Simulation summary

According to DFT-PBEsol, a (100)-oriented Mg$_{5}$ZnO$_{6}$ surface (C2/m, No. 12) (19.0-Å-thick slab) has an average nearest-neighbor distance of 2.100 angstrom, a slab thickness d between the centres of the outermost atoms of 17.00 angstrom and a shortest interatomic distance of 2.081 angstrom.

According to DFT (r2SCAN), the (110) surface of LiInO2 (I41/amd) (4.6 Å film) has an average nearest-neighbor distance of 2.024 angstrom, a slab thickness d between the centres of the outermost atoms of 3.054 angstrom and a shortest interatomic distance of 1.965 angstrom.

At the DFT-PBE level, a (100)-oriented ordered Sn$_{0.5}$Si$_{0.5}$O$_{2}$ surface (I-4, No. 82) (8.0-Å-thick slab) shows an average nearest-neighbor distance of 1.697 angstrom, a slab thickness d between the centres of the outermost atoms of 5.531 angstrom and a shortest interatomic distance of 1.629 angstrom.

At the PBE+D3(BJ) level, a 2D form of ordered W$_{0.5}$Mo$_{0.5}$Te$_{2}$ (Cm, No. 8) (thickness 1 layer) shows an average nearest-neighbor distance of 2.721 angstrom, a z$_{max}$ − z$_{min}$ of the atomic positions of 3.640 angstrom, a unit cell dimension a of 3.508 angstrom and a b lattice parameter of 6.076 angstrom.

According to DFT-PBE, a (110)-oriented rock salt quicklime surface (Fm-3m, No. 225) (3.4-Å-thick slab) has an average nearest-neighbor distance of 2.159 angstrom, a slab thickness d between the centres of the outermost atoms of 1.376 angstrom and a shortest interatomic distance of 2.159 angstrom.

At the DFT-PBE level, a (110)-oriented BYNO surface (Fm-3m, No. 225) (6.0-Å-thick slab) shows an average nearest-neighbor distance of 2.124 angstrom, a slab thickness d between the centres of the outermost atoms of 5.205 angstrom and a shortest interatomic distance of 1.835 angstrom.

At the DFT-PBE level, a (100)-oriented TiNbO$_{4}$ surface (I-4m2, No. 119) (5.9-Å-thick slab) shows an average nearest-neighbor distance of 1.908 angstrom, a slab thickness d between the centres of the outermost atoms of 4.773 angstrom and a shortest interatomic distance of 1.804 angstrom.

According to DFT-PBE, the (100) surface of ZnSiO3 (C2/m) (11.8 Å film) has an average nearest-neighbor distance of 1.824 angstrom, a slab thickness d between the centres of the outermost atoms of 11.20 angstrom and a shortest interatomic distance of 1.654 angstrom.

According to DFT-PBEsol, a (0001) film of Co (about 10 Å thick, with Pd for the outermost Co) has an average nearest-neighbor distance of 2.446 angstrom, a z$_{max}$ − z$_{min}$ of the atomic positions of 8.436 angstrom and a minimum distance d$_{min}$ from a substitution site to any atom in the rest of the slab of 2.639 angstrom.

According to r2SCAN+D3(BJ), a sheet of Ga2TeSe (P63mc) (3 layers) has an average nearest-neighbor distance of 2.496 angstrom, a z$_{max}$ − z$_{min}$ of the atomic positions of 21.39 angstrom and a mean interlayer spacing ⟨d⟩ of 8.279 angstrom.

At the DFT-PBEsol level, a (11-20)-oriented TaWN$_{2}$ surface (P3m1, No. 156) (9.1-Å-thick slab) (remark: doubtful: the cells may differ in a second way, such as a distortion that only some of them made, so their differences needn't come from the stated change) shows an average nearest-neighbor distance of 1.995 angstrom and a shortest interatomic distance of 1.894 angstrom.

At the DFT (r2SCAN) level, a (010)-oriented Mg$_{2}$HgZnO$_{4}$ surface (Amm2, No. 38) (15.9-Å-thick slab) shows an average nearest-neighbor distance of 1.972 angstrom, a slab thickness d between the centres of the outermost atoms of 14.75 angstrom and a shortest interatomic distance of 1.876 angstrom.